According to r2SCAN+rVV10 with HSE06 band edges, SrBi$_2$O$_4$(100) with a La$_2$Zr$_2$O$_7$(110) overlayer has a barrier height for holes going from La$_2$Zr$_2$O$_7$ to SrBi$_2$O$_4$ of -0.596 eV and a barrier height for electrons going from SrBi$_2$O$_4$ to La$_2$Zr$_2$O$_7$ of 1.42 eV.
At the r2SCAN+rVV10 level, 1L-GaS supported on Ir(111) shows an unrelaxed W$_{sep}$ of 0.866 J/m^2, a vertical distance between the monolayer and the surface of 2.31 Å, a WF of the contact of 5.63 eV and a vacuum level (VL) shift due to the added sheet of -1.17 eV.
According to r2SCAN+rVV10, SrPd$_2$(100) on top of AgIn$_5$Se$_8$(001) (remark: this method failed a lab check: work of separation) has a separation work of 1.56 J/m^2.
At the DFT (r2SCAN) level, RuW/HfO$_2$ (remark: a learned potential made the glass) shows a separated-electrode WF of 4.33 eV and a rigid work of separation of 2.35 J/m^2.
According to r2SCAN+rVV10, Cmc21 Al4CO4(010) on C2/m Ga2O3(100) has a separation work of 0.864 J/m^2, a shortest interatomic distance across the interface of 1.98 Å and an interface dipole Δ of 0.0184 eV.
At the r2SCAN+rVV10 level, NdSb(100) on top of KCl(100), coincidence cell 2 shows a shortest interatomic distance across the interface of 3.12 Å and an interface dipole Δ of 1.12 eV.
At the r2SCAN+rVV10 with HSE06 band edges level, SnWO$_4$(010) with a RhF$_3$(01-12) overlayer shows a barrier height for holes going from RhF$_3$ to SnWO$_4$ of -0.666 eV and a barrier height for electrons going from SnWO$_4$ to RhF$_3$ of 0.759 eV.
At the HSE06 + SOC level, the InAs/GaAsSb (Sb fraction 0.75) interface on InP(001) shows a barrier height for electrons going from InAs to GaAs$_{0.25}$Sb$_{0.75}$ of 0.790 eV, a barrier height for holes going from InAs to GaAs$_{0.25}$Sb$_{0.75}$ of -0.475 eV, a calculated energy gap of InAs of 0.319 eV and a calculated energy gap of GaAs$_{0.25}$Sb$_{0.75}$ of 0.634 eV.
According to r2SCAN+rVV10, YScO$_3$(001) on top of CaZrO$_3$(001) has a separation work of 3.26 J/m^2, a shortest interatomic distance across the interface of 2.08 Å and an interface dipole Δ of 0.126 eV.
According to r2SCAN+rVV10 with HSE06 band edges, RuAs$_2$(010) with a B$_6$O(10-11) overlayer has a barrier height for holes going from B$_6$O to RuAs$_2$ of -0.0232 eV and a barrier height for electrons going from RuAs$_2$ to B$_6$O of 1.78 eV.
According to r2SCAN+rVV10, Dy(0001) on top of Zr$_2$N$_2$S(0001) (remark: this method failed a lab check: work of separation) has a separation work of 3.61 J/m^2.
According to r2SCAN+rVV10 with HSE06 band edges, Ca(111) on an InVO$_4$(010) substrate, coincidence cell 2 (remark: this method failed a lab check: a barrier's change between two metals on one substrate) has an n-type SBH of 1.27 eV and a p-type SBH of 3.37 eV.